DFT results

We ran EAM (force field) on Fe₂CoPt₃ intermetallic in #10 and found that its Hill-averaged shear modulus GH is 59.91 GPa, its Young's modulus (Voigt–Reuss–Hill average) is 164.8 GPa, its polycrystalline Poisson's ratio ν (Hill average) is 0.375, its longitudinal wave velocity of the polycrystalline aggregate is 4.292 km s⁻¹, its isotropic aggregate VS is 1.917 km s⁻¹ and its θD from elastic constants is 275.0 K.
We ran GGA-PBEsol on SrAg6Si2 in P4/mmm (on the lattice of CaAg6Si2) (remark: doubtful) and found that its Hill-averaged shear modulus GH is 43.67 GPa, its Young's modulus (Voigt–Reuss–Hill average) is 115.8 GPa, its C12 is 62.84 GPa, its C33 is 158.4 GPa, its polycrystalline Poisson's ratio ν (Hill average) is 0.325 and its longitudinal wave velocity of the polycrystalline aggregate is 4.530 km s⁻¹.
We ran SevenNet-0 (machine-learned potential) on Fe₇Pt intermetallic in #139 and found that its Hill-averaged shear modulus GH is 36.83 GPa, its Young's modulus (Voigt–Reuss–Hill average) is 104.2 GPa, its C11 is 279.6 GPa, its C12 is 140.4 GPa, its C13 is 195.6 GPa and its C33 is 221.1 GPa.
We ran SevenNet-l3i5 (machine-learned potential) on C₂NY₆ in #12 and found that its Hill-averaged shear modulus GH is 30.18 GPa, its Young's modulus (Voigt–Reuss–Hill average) is 79.58 GPa, its polycrystalline Poisson's ratio ν (Hill average) is 0.318, its longitudinal wave velocity of the polycrystalline aggregate is 4.914 km s⁻¹, its isotropic aggregate VS is 2.537 km s⁻¹ and its θD from elastic constants is 299.6 K.
When the calcium platinum palladium germanide CaPtPdGe₂ in #119 (on the lattice of CaCoPdGe2) is calculated with PET-OMat-S (machine-learned potential), the Hill-averaged shear modulus GH is 19.53 GPa, the Young's modulus (Voigt–Reuss–Hill average) is 55.66 GPa, the C11 is 148.2 GPa, the C12 is 91.93 GPa, the C13 is 121.2 GPa and the C33 is 179.7 GPa.
When AgMnTiTe4 in Imma is calculated with MACE-MPA-0 (machine-learned potential), the Hill-averaged shear modulus GH is 9.62 GPa, the Young's modulus (Voigt–Reuss–Hill average) is 27.04 GPa, the polycrystalline Poisson's ratio ν (Hill average) is 0.406, the longitudinal wave velocity of the polycrystalline aggregate is 3.168 km s⁻¹, the isotropic aggregate VS is 1.261 km s⁻¹ and the θD from elastic constants is 139.6 K.
We ran PET-MAD-S 1.6 (machine-learned potential) on the indium thallium fluoride InTlF₆ in #148 and found that its Hill-averaged shear modulus GH is 17.67 GPa, its Young's modulus (Voigt–Reuss–Hill average) is 43.68 GPa, its C11 is 42.86 GPa, its C12 is 6.28 GPa, its C13 is 27.70 GPa and its C33 is 68.08 GPa.
We ran SevenNet-0 (machine-learned potential) on the lanthanum yttrium aluminum oxide La₂YAlO₆ in #148 and found that its Hill-averaged shear modulus GH is 48.76 GPa, its Young's modulus (Voigt–Reuss–Hill average) is 130.3 GPa, its C11 is 235.6 GPa, its C12 is 104.5 GPa, its C13 is 73.60 GPa and its C33 is 218.9 GPa.
When Zr4V5 in I4/mmm is calculated with PET-OMat-S (machine-learned potential), the Hill-averaged shear modulus GH is 14.52 GPa, the Young's modulus (Voigt–Reuss–Hill average) is 41.66 GPa, the C11 is 136.0 GPa, the C12 is 86.30 GPa, the C13 is 87.29 GPa and the C33 is 161.7 GPa.
When ordered Pb₂CdSe₂.₅Te₀.₅ in #164 is calculated with GGA-PBEsol, the Hill-averaged shear modulus GH is 26.44 GPa, the Young's modulus (Voigt–Reuss–Hill average) is 68.68 GPa, the C11 is 89.35 GPa, the C12 is 37.70 GPa and the C13 is 44.08 GPa.
When HfTi3Se8 in C2/m is calculated with MACE-MPA-0 (machine-learned potential), the Hill-averaged shear modulus GH is 33.61 GPa, the Young's modulus (Voigt–Reuss–Hill average) is 80.34 GPa, the polycrystalline Poisson's ratio ν (Hill average) is 0.195, the longitudinal wave velocity of the polycrystalline aggregate is 3.922 km s⁻¹, the isotropic aggregate VS is 2.414 km s⁻¹ and the θD from elastic constants is 279.3 K.
When the calcium titanium chloride CaTiCl₆ in #148 is calculated with SevenNet-l3i5 (machine-learned potential), the Hill-averaged shear modulus GH is 10.72 GPa, the Young's modulus (Voigt–Reuss–Hill average) is 25.08 GPa, the C11 is 24.82 GPa, the C12 is -0.46 GPa, the C13 is 9.69 GPa and the C33 is 33.01 GPa.